First-principles data

| crystal | space group | system | theory | elastic strain energy [meV per atom] | uniaxial normal stress (compression negative) [GPa] |
|---|---|---|---|---|---|
| wurtzite CuCl | P63mc | -2% [11-20] uniaxial strain | PBE+D4 | 2.306 | -0.722 |